Formula & Symmetry & System & Functional & Remark & ΔE$_{sub}$ [eV] \\
\hline
Ca$_{3}$Mg$_{2}$Al$_{7}$ & C2/m & Ga$_{\mathrm{Al}}$ (6-fold site), 1-in-21 replacement & DFT (LDA) & doubtful: it includes the strain energy of another functional's geometry & -0.14 \\
Cd$_{3}$HgS$_{4}$ & P-43m & Ga$_{\mathrm{Hg}}$, 1-in-4 replacement & DFT (LDA) & doubtful: it includes the strain energy of another functional's geometry & -0.37 \\
Pd2SeS3 & P21 & Te substituting for Se, 1 in 4 & DFT (LDA) & doubtful: it includes the strain energy of another functional's geometry & 0.24 \\
LuCuAs$_{2}$ & P4/nmm & Au$_{\mathrm{Cu}}$, 1-in-8 replacement & TM & doubtful: it includes the strain energy of another functional's geometry & 0.60 \\
Ta2NbCN2 & P3m1 & Mo substituting for Nb, 1 in 4 & MACE-MPA-0 (machine-learned potential) & - & 0.83 \\
Ti$_{4}$Co$_{3}$ & R-3 & Nb$_{\mathrm{Ti}}$ (next to 7 Co and 7 Ti), 1-in-16 replacement & DFT-PBEsol & - & 0.66 \\
InGeS3 & - & Zn substituting for In in a sheet, 1 in 8 & DFT-HSE06 & doubtful: it includes the strain energy of another functional's geometry & 1.51 \\
La$_{2}$GaTe & Cmcm & Cd$_{\mathrm{Ga}}$, 1-in-8 replacement & DFT-HSE06 & - & 0.93 \\